## MoSi2 (space group I4/mmm), interstitial Zn
optB86b-vdW on r2SCAN geometries results
remark: not checked against measurements; may not be converged with the cell's size
solution energy of Zn relative to bulk Zn: 4.51 eV

## gas-phase reaction e + BH(AsH3) → B(AsH3) + H⁺ + 2e
ωB97M-V//ωB97X-D3(BJ) results
remark: not checked against measurements; a ground state's spin is unsure; a species has a lower, rearranged form; the neutral has a lower form
0 K thermochemical threshold energy: 16.97 eV

## Si (Fd-3m) doped with 1.85 at.% substitutional Bi (9.2×10²⁰ cm⁻³), neutral dopants in a periodic supercell, undoped r2SCAN lattice parameters, without SOC
HSE06 on r2SCAN geometries results
remark: not checked against measurements
Fermi energy E_F above the conduction-band minimum (CBM): 0.270 eV

## fcc-Ir(111)/bcc-Mo(110)/fcc-Ir(111) double interface enclosing 2 atomic planes of Mo, stack listed bottom to top, 15:14:15 surface unit cells, maximum strain 1.4%, twist between close-packed rows of successive crystals 11° then 11°, leads aligned
r2SCAN + Landauer transport results
remark: this method missed its lab check on sharp joins of pure metals; an idealized interface; a layer is distorted or partly rebuilt; a lower structure may exist
specific resistance: 1.55 fΩ m²
mean reflection coefficient for electrons: 74.6 %
area-normalised Landauer conductance, G/A: 0.4798 ×10¹⁵ S/m²

## Cu2O(100) with 5.6 bridging OH/nm² (model of native copper oxide), reaction Ru(tmm)(CO)3 → Ru(tmm)(CO)2* + CO (Ru(tmm)(CO)3 = tricarbonyl(trimethylenemethane)ruthenium) at a full inhibitor layer of (dimethylamino)trimethylsilane (bound by SiMe3(NMe2) + H* → SiC3H9* + C2H7N; 2.8 per nm²), cell footprint 1.43 nm²
rev-vdW-DF2//r2SCAN+rVV10 results
remark: not checked against measurements; from a constrained structure, not a true saddle
E_TS − E(separated reactants): 3.73 eV
reaction barrier from the adsorbed state: 4.00 eV
shift of the transition-state energy by the inhibitor, inhibited less uninhibited surface, each at its best site: 2.81 eV

## the aqueous cleavage of the Zn-O bond of Zn(OH)(H2O)2-OGa(OH)2(H2O) (a cluster model of an oxide of In, Ga, Zn or Sn, such as IGZO or ITO) by HF with H3O⁺, 3 further explicit waters, etchant at 1 mol/L, its parts already together, a path on which the metal first binds the new group
ωB97M-V/SMD//B3LYP-D4 results
remark: this method missed its lab check; the change with temperature is unreliable; the metal has fewer neighbors than in many solids, so may react far more easily than its film; the metal may hold too few waters; ωB97M-V's barriers on metals are below measured ones; forms with a further bridge, which can be much lower, were left out
largest free energy barrier at 80 °C measured from the reactants or any preceding minimum: 28.1 kJ mol⁻¹
log10 of the per-bond transition state theory rate in s⁻¹ at 80 °C with 1 M preformed etchant complex: 8.7

## Al0.75Sc0.25N (wurtzite), Ga content 8.33% of cation sites, (0001) epitaxial film, -3% biaxial strain, alloy modeled by one Al32Sc12Ga4N48 SQS, polarization reversal of 48 formula units along the lowest path found without constraints
r2SCAN+rVV10 results
cell volume per cation at the saddle point: 22.47 Å³
transition-state c/a ratio: 1.697
calculated energy gap (at the transition state): 3.7 eV

## NH2/NH3-terminated AlN(0001), with NH2 on 3/4 and NH3 on 1/4 of the topmost Al atoms, reaction MoO2Br2 → MoO2Br2* (in which the surface's N-H bond parts), cell footprint 1.00 nm²
optB88-vdW//r2SCAN+rVV10 results
remark: not checked against measurements; the polar slab has an unscreened field
adsorbed-product state energy with respect to the isolated reactants (with annealing of the surface): -0.68 eV

## rhombohedral LAO, H interstitial neighboring a vacancy on the O sublattice (H_i–V_O), charge +1, C2 symmetry, local vibrational mode: the highest of 3
DFT-r2SCAN results
remark: the H fills the vacancy; rough, as the stretch pulls hard on its neighbours
harmonic frequency shift on replacing the defect's hydrogen with deuterium: -310.9 cm⁻¹
harmonic H/D frequency ratio with the defect's H replaced by D: 1.359

## the aqueous cleavage of the Si-O bond of SiF3-OSi(OH)3 (a cluster model of SiO2) by HO2⁻ (keeping its O-O bond), 3 further explicit waters, etchant at 1 mol/L, an alternative to the lowest path found, associative path
LC-ωPBE-D3(BJ)/SMD//B3LYP-D4 results
remark: this method missed its lab check; the vibrations don't confirm a saddle
largest free energy barrier at 25 °C measured from the reactants or any preceding minimum: 55.4 kJ mol⁻¹

## gas-phase dissociation Rh(Me-amd)(CO)2 → Rh(CO)2 + Me-amd, Me-amd: N,N'-dimethylacetamidinato
r2SCAN-D4//ωB97X-D3(BJ) results
remark: not checked against measurements
energy required to break the bond at T = 0 K: 3.81 eV

## gaseous AlC9H19N2 in the saturated vapor over solid Al2(C7H13N2)2(Me)4 (C7H13N2 has SMILES CC(C)[N-]C1=NCCC1), molecular crystal, space group P21/c, 2 formula units per primitive cell
r2SCAN-D4//rev-vdW-DF2 results
remark: the same calculation in rev-vdW-DF2 missed its lab check on differences between like compounds; melting and decomposition are ignored; this method overstates metal-organics' vapor pressures, on average over tenfold
molar fraction at a saturation vapour pressure of 1 Torr: 0.99